Calculated properties

Q: What does HSE06 give for the (100) surface of Pb2SSe (Fmmm) (10.6 Å film)?
A: The ionization energy is 4.6 eV.